low-density a-InGaZnO₄ model with ρ = 4.75 g·cm⁻³, 24 Ga atoms, pristine structure from quench run 1
functional: r²SCAN
remark: not checked against measurements; a learned potential made the glass
site-averaged Ga 1s binding energy shift ΔE_B neglecting final-state effects for the 22 atoms with a first coordination shell of 4 O, relative to the overall Ga average: -0.01 eV

CH₃C(O)CHCHCHCH(a) → CH₂C(O)CHCHCHCH(a) + H(a) on the Rh(111) facet
functional: harmonic transition-state theory on optB88-vdW//rev-vdW-DF2
remark: the same calculation in rev-vdW-DF2 missed its lab check on barriers
lg(k_fwd/s⁻¹) at 200 °C: 7.9
lg(k_fwd/s⁻¹) at 300 °C: 8.8
lg(k_fwd/s⁻¹) at 400 °C: 9.4
log10 of the backward rate constant in site⁻¹ s⁻¹ at 300 °C and unit coverages: 6.3